Computed values

| Crystal | Case | Theory | Remark | Result |
|---|---|---|---|---|
| GaAs | Sn–As defect pair (Sn_Ga–As_Ga), charge +1, atom: Ga with 4 As at 2.44 to 2.47 Å, 4.0 Å from the defect | PBEsol ΔSCF on r2SCAN geometries | such values missed their lab check, which had only other elements; one k-point can split like atoms by about 0.3 eV | core-level Ga 2p binding-energy shift (relative to the perfect crystal) 0.28 eV |
| the aqueous cleavage of the Si-Ge bond of SiH(GeH3)(OH)-GeH3 (a cluster model of SiGe) by NH2O⁻ | 3 further explicit waters, etchant at 1 mol/L, an alternative to the lowest path found, associative path | LC-ωPBE-D3(BJ)/SMD//B3LYP-D4 | this method missed its lab check; ωB97M-V's barriers for Ge and SiGe are far above those from measured etch rates | Gibbs energy barrier at 25 °C (largest rise from the reactants or any minimum reached first) 53.1 kJ/mol |